Calculated properties

ordered Mg0.6Zn0.4S0.4Te0.6 (Imm2) | DFT (r2SCAN) | density 3.977 g/cm³ | average nearest-neighbor distance 2.565 Å | a-axis lattice constant 4.274 Å | cell length b 4.277 Å | c-axis lattice parameter 29.72 Å | mean bond length between the Mg site and its 4 nearest neighbours 2.667 Å
Ir1 S1 Sb1 (P21/c) | DFT (PBEsol) | E_f -0.51 eV atom⁻¹
Al1 Mn6 Ni1 (Pm-3) | DFT (PBEsol) | volume 10.7 Å³/atom
Co1 W1 (Pm-3m) | DFT (LDA) (remark: not the ground state; doubtful) | volume 12.6 Å³/atom
Al2 C2 Cr1 Ta3 (P3m1) | DFT (PBEsol) | bulk elastic modulus 200 GPa
Ge1 N1 Ti2 (P63/mmc) | TPSS (remark: doubtful: it includes the strain energy of another functional's geometry) | E_f -1.28 eV atom⁻¹
As1 Bi1 Y2 (P4/mmm) | SevenNet-0 (machine-learned potential) | Hill-averaged shear modulus G_H 24.96 GPa | Hill Young's modulus E_H 66.53 GPa | elastic stiffness constant C11 99.62 GPa | elastic stiffness constant C12 71.88 GPa | elastic stiffness constant C13 28.20 GPa | elastic stiffness constant C33 141.0 GPa
Co4Cu3 (R-3m) | SevenNet-l3i5 (machine-learned potential) | volume 11.4 Å³/atom
Co3 Ge2 Te2 (R-3m) | MACE-MPA-0 (machine-learned potential) (remark: doubtful: it relaxed to a cell whose proportions differ from the given one's by over 8%) | E_f 0.12 eV atom⁻¹
Cu2ZnGeS2Te2 (C2), -1.2% biaxial strain in the (001) plane | DFT (PBEsol) (remark: doubtful: the gap is so narrow that the bands may be crossed or inverted) | calculated band gap 0.13 eV
Ba2 Na2 O2 S4 U1 (P-1) | hybrid DFT (HSE06) | calculated band gap 2.59 eV
Fe6 Ge6 U1 (P6/mmm) | DFT (r2SCAN) (remark: doubtful) | E_f -0.10 eV atom⁻¹
InGa7Se5S3 (P3m1), -3% biaxial strain in the (0001) plane | HSE06+D3 | calculated band gap 2.35 eV
Mg2Cd5Te7 (R3m), +2.25% biaxial strain in the (0001) plane | mBEEF | calculated minimum direct band gap 1.355 eV
As2 Bi1 Ca4 Mg2 Sb1 (Cm) | hybrid DFT (HSE06) | calculated band gap 1.56 eV
Co1 Fe1 Pt5 (R3m) | PET-OMat-S (machine-learned potential) | E_f -0.11 eV atom⁻¹
Al5 Ni1 Ru4 (C2/m), +3% axial strain in the [010] direction | hybrid DFT (HSE06) | calculated band gap 0.00 eV
Ba2 La1 Nb1 O6 (C2/m), applied [010]–[100] shear of +1.5% | DFT (r2SCAN) | strain energy 0.322 meV/atom | tangential stress 0.439 GPa
Nb1 O4 Ti1 (I-4m2), applied [100]–[001] shear of +4.5% | DFT (PBEsol) | net spin moment 0.09 μ_B/atom
Ga2Al4P5As (P3m1), -4.5% biaxial strain in the (0001) plane | DFT (r2SCAN) | median optical excitation energy 5.252 eV | strain energy 57.32 meV/atom | average of the two in-plane principal stresses (tension taken as positive) -10.36 GPa
Sc2In4Te3S5 (Pm), +2.25% shear strain between [100] and [010] | r²SCAN+D3(BJ) | calculated band gap 0.00 eV
Co1 Rh3 (Pm-3m) | DFT (PBEsol) | a-axis lattice constant 3.722 Å | density 11.84 g/cm³ | average nearest-neighbor distance 2.632 Å | minimum first-shell distance around Rh 2.632 Å | maximum distance from Rh to its first-shell neighbors 2.632 Å
Ge4 Ni1 Pd2 Pt1 (Pm) | WC | D(E) averaged from about 0.2 eV below to about 0.2 eV above E_F 0.303 states/eV per atom
ordered RbK0.5Na0.5CuP (Pm) | DFT (PBEsol) | volume 25.9 Å³/atom